Simulation summary

According to PBEsol, Zr4CN (Imma) has a heat of formation of -1.0 eV/atom.
At the r2SCAN+rVV10 level, SrGeN (No. 166) shows a heat of formation of -0.7 eV/atom.
According to r2SCAN+U+rVV10, Sr₂Fe₃Sb(PO₄)₆ (No. 146) has a heat of formation of -2.4 eV/atom.
At the r2SCAN level, RaSi₂O₅ (No. 15) shows a heat of formation of -3.1 eV/atom.
At the r2SCAN level, fergusonite YNbO₄ shows a heat of formation of -3.5 eV/atom.
At the r2SCAN level, Fe2CoSn3 (Cmmm) shows a heat of formation of 0.1 eV/atom.
According to r2SCAN, PtInGe (No. 216) has a heat of formation of -0.4 eV/atom.
According to optB86b-vdW, Mg₂In₂S₅ (No. 164) has a heat of formation of -1.0 eV/atom.
According to r2SCAN, Ir₇B₃ (No. 186) has a heat of formation of 0.0 eV/atom.
According to optB86b-vdW, PtTe₂ (No. 164) has a heat of formation of -0.4 eV/atom. Experimentally, it has a formation enthalpy of -14 kcal/mol (298 K).
According to r2SCAN, Ga₂Al₄O₉ (No. 12) has a heat of formation of -2.9 eV/atom.
At the r2SCAN level, Sr₄CaSi₃ (No. 140) shows a heat of formation of -0.5 eV/atom.